DFT results

Formula	Symmetry	Theory	Remark	Highest phonon wavenumber at q = 0 (without LO–TO splitting) [1/cm]
hexagonal CoScGe	P-62m	MACE-MPA-0 (machine-learned potential)	without LO-TO splitting	286
Co7Pt6	R-3m	MACE-MPA-0 (machine-learned potential)	without LO-TO splitting	270
YScCu2Ga2	P-3m1	PET-MAD-S 1.6 (machine-learned potential)	without LO-TO splitting	231
orthorhombic Sc5Sb4Se	Immm	PBEsol	without LO-TO splitting	243
tetragonal Y2Sc2CSn2	I4/mmm	MACE-MPA-0 (machine-learned potential)	without LO-TO splitting	449
orthorhombic PtMg2Sr	Cmcm	PET-MAD-S 1.6 (machine-learned potential)	without LO-TO splitting	268
monoclinic Ni3Fe2Mn	C2/m	MACE-MPA-0 (machine-learned potential)	without LO-TO splitting	257
monoclinic SrGeV2O8	C2/m	PET-OMat-S (machine-learned potential)	without LO-TO splitting	939
orthorhombic Ga2BaSi2	Cmcm	MACE-MPA-0 (machine-learned potential)	without LO-TO splitting	344
tetragonal Mo4Nb5	I4/mmm	PBEsol	without LO-TO splitting	245
rhombohedral Sn3Ni2	R-3c	PBEsol	without LO-TO splitting	244
tetragonal Cu2Ag3	I4/mmm	MEAM (force field)	without LO-TO splitting	207
rhombohedral Mn3Ge2	R-3m	PET-OMat-S (machine-learned potential)	without LO-TO splitting	302
HfTiNb2Ge2	I4mm	PET-OMat-S (machine-learned potential)	without LO-TO splitting	295
monoclinic InAu6Sc2	C2/m	MACE-MPA-0 (machine-learned potential)	without LO-TO splitting	198
V2ZnN	P63/mmc	PET-MAD-S 1.6 (machine-learned potential)	without LO-TO splitting	610